Formula  Symmetry  Method  Remark  Energy of mixing from CdSnSe2 and GeSnSe2 in the P4/mmm structure [meV/atom]
monoclinic CdGe2Sn3Se6  No. 12  PET-OMAD-S (machine-learned potential)  doubtful: the cell and its end members may not have kept one structure  0.004